First-principles data

crystal; symmetry; theory; remark; ΔEf [eV atom⁻¹]
Y2AuCu3; P4mm, tetragonal; mBEEF; doubtful: it includes the strain energy of another functional's geometry; -0.41
PtSn4; Ccce; rSCAN; doubtful: it includes the strain energy of another functional's geometry; -0.23
LaSc2Si3; P4/mmm; LDA; -; -0.57
Mg2Hg4Se3S3; P1, triclinic; optB86b-vdW; doubtful: it includes the strain energy of another functional's geometry; -0.57
HfPd3Zn2; P4/mmm, tetragonal; HSE; doubtful: it includes the strain energy of another functional's geometry; -0.74
Na3AlP2; Ibam; GGA-PBEsol; -; -0.51
Zr2TaMo3; P2/m, monoclinic; GGA-PBEsol; -; 0.05
RbKN2F; C2/m; LDA; -; -1.36
Ga7P2N3Sb2; R3m, rhombohedral; GGA-PBEsol; -; -0.02
MoW3S4Se4; P1; rVV10; -; -0.71
ordered Sr0.5Ca0.5IrFeSi2; C222, orthorhombic; optB86b-vdW; doubtful: it includes the strain energy of another functional's geometry; -0.67
NbPd2Al; P4/mmm, tetragonal; LDA; -; -0.66